DFT results

clean GaAs(111)B-(2×2) surface, neutral Se atom on As's site, surface supercell of 1.66 nm²
functional: r2SCAN+rVV10
remark: this method missed its lab check; includes a rearrangement of the surface
segregation energy from the fifth atomic layer to the top atomic layer (a site that bears an adatom) (negative if favourable): -0.63 eV